β-Si₃N₄, Si-on-N antisite next to a missing N atom, on the N site with 3 Si neighbours at a mean 1.74 Å and the N site with 3 Si neighbours at a mean 1.74 Å, net spin 0 μB at charge -2 and 1 μB at charge -3 / r2SCAN / total mass-weighted distortion ΔQ (-2/-3) 1.54 amu^½ Å / ΔR_max between charge states -2 and -3 0.13 Å
monoclinic HfO2 (P21/c), interstitial Ru, net spin 0 μB at charge 0 and 1 μB at charge -1, in a metastable form at charge 0 / DD-r2SCAN (remark: one charge is never the lowest (negative U)) / total mass-weighted distortion ΔQ (0/-1) 4.41 amu^½ Å / ΔR_max between charge states 0 and -1 0.53 Å
O vacancy defect near the interface of an amorphous Al₂O₃ film with a β-Ga₂O₃(2̄01) substrate, 1.0 Å into the amorphous Al2O3 from interface 2, at a site bonded to 3 Al / HSE06 (remark: one site in one model; one charge is only metastable; a lower structure may be missing; this method missed its lab check; includes rebonding) / mass-weighted distortion ΔQ (+2/0) 10.2 amu^½ Å
an N vacancy near the interface of Si3N4 on the polar faces of Al0.25Ga0.75N, 1.4 Å into the amorphous Si3N4 from interface 2, the N face, (000-1), of Al0.25Ga0.75N against Si3N4, at a site bonded to 3 Si / HSE06 (remark: one site in one model; not converged with the cell's size; this method missed its lab check; includes rebonding) / mass-weighted distortion ΔQ (+1/-1) 11.4 amu^½ Å
Ge, Ge vacancy, net spin 1 μB at charge -1 and 2 μB at charge -2, in a metastable form at charge -1 / DD-r2SCAN (remark: the spin is unsure; depends on the cell's size) / total mass-weighted distortion ΔQ (-1/-2) 2.30 amu^½ Å / ΔR_max between charge states -1 and -2 0.09 Å
interstitial H near the interface of amorphous SiO2 on amorphous InGaZnO4 (model 2), 5.0 Å into the amorphous SiO2 from interface 2, bonded to 1 O at charge +1, bonded to 1 Si at charge -1 / HSE06 (remark: one site in one model; one charge is only metastable; this method missed its lab check; includes rebonding) / mass-weighted distortion ΔQ (+1/-1) 11.6 amu^½ Å
O vacancy near the amorphous HfO₂/amorphous InGaZn₄O₇ interface, 0.2 Å into the amorphous HfO2 from interface 1, at a site bonded to 2 Hf + 1 Zn / HSE06 (remark: one site in one model; one charge is only metastable; the defect moves or rebonds away from this site; a lower structure may be missing; this method missed its lab check; includes rebonding) / mass-weighted distortion ΔQ (+2/0) 23.6 amu^½ Å
zinc-blende GaAs (F-43m), Ni on Ga's site, net spin 3 μB at charge 0 and 2 μB at charge -1 / DD-r2SCAN / total mass-weighted distortion ΔQ (0/-1) 2.37 amu^½ Å / ΔR_max between charge states 0 and -1 0.14 Å
AlN, missing N atom, net spin 0 μB at charge -1 and 1 μB at charge -2 / r2SCAN (remark: the spin is unsure) / total mass-weighted distortion ΔQ (-1/-2) 2.87 amu^½ Å / ΔR_max between charge states -1 and -2 0.24 Å
Si, Ni substitutional, net spin 1 μB at charge -1 and 2 μB at charge -2 / r2SCAN (remark: the spin is unsure; one charge would lose its carrier to a band) / total mass-weighted distortion ΔQ (-1/-2) 1.41 amu^½ Å / ΔR_max between charge states -1 and -2 0.08 Å
zinc blende Si₀.₅Ge₀.₅, silicon divacancy, an ordered alloy, net spin 1 μB at charge +1 and 0 μB at charge 0 / HSE06 (remark: the same atoms are lower as another defect; it has rearranged away from the named sites; the spin is unsure; may be a broken-symmetry spin state) / total mass-weighted distortion ΔQ (+1/0) 2.63 amu^½ Å / ΔR_max between charge states +1 and 0 0.25 Å
monoclinic ZrO2 (P21/c), interstitial H, net spin 1 μB at charge 0 and 0 μB at charge -1, in a metastable form at charge -1 / HISS (remark: one charge is never the lowest (negative U)) / total mass-weighted distortion ΔQ (0/-1) 1.78 amu^½ Å / ΔR_max between charge states 0 and -1 0.14 Å
alpha-quartz SiO₂, Se dopant on an O site, net spin 2 μB at charge +2 and 1 μB at charge +1, in a metastable form at charge +2 / r2SCAN / total mass-weighted distortion ΔQ (+2/+1) 8.48 amu^½ Å / ΔR_max between charge states +2 and +1 1.13 Å
4H-SiC (#186), Au interstitial, net spin 0 μB at charge +1 and 1 μB at charge 0, in a metastable form at charge +1 / DD-r2SCAN (remark: one charge is never the lowest (negative U)) / total mass-weighted distortion ΔQ (+1/0) 3.57 amu^½ Å / ΔR_max between charge states +1 and 0 0.27 Å
interstitial H atom in the vicinity of the a-Al₂O₃/a-InGa₃Zn₂O₈ interface, 5.7 Å into the amorphous Al2O3 from interface 2, bonded to 1 O at charge +1, bonded to 2 Al at charge -1 / HSE06 (remark: one site in one model; one charge is only metastable; this method missed its lab check; includes rebonding) / mass-weighted distortion ΔQ (+1/0) 5.4 amu^½ Å
GaN, missing N atom, net spin 0 μB at charge +3 and 1 μB at charge +2 / HISS (remark: one charge is never the lowest (negative U)) / total mass-weighted distortion ΔQ (+3/+2) 3.70 amu^½ Å / ΔR_max between charge states +3 and +2 0.21 Å